silver chromium disulfide (#160), +2% axial strain in the [0001] direction by r2SCAN+rVV10 => total magnetic moment per atom 0.75 μB per atom
PbGe5C2 (P3m1), at 16 GPa by PBEsol => relative volume change -12.84 %
AlAgTa6 (#200), +1.5% biaxial strain in (001), no Poisson relaxation by SCAN => electronic DOS in a window of about ±0.2 eV centered on the Fermi energy 1.302 states/eV per atom
Cs2LiIrC6N6 (Fm-3m), +2.4% biaxial strain in the (001) plane by PBEsol (remark: doubtful) => mh* (harmonic average over directions) 2.226 mₑ
AgB4Ge (Pmmm) by PBE => volumetric mass density 5.844 g/cm3, mean nearest-neighbour distance 2.042 Å, cell length a 3.039 Å, b 3.903 Å, c lattice constant 5.360 Å, mean distance between the silver site and the 12 closest atoms 2.631 Å
Pt5SbSi (#123) by LDA => ΔHf -0.43 eV atom⁻¹
MoVTe2Se2 (P3m1) by rev-vdW-DF2 => total magnetic moment per atom 0.13 μB per atom
Ti3CN2 (#12) by GFN1-xTB (tight binding) => average volume per atom 9.4 Å³/atom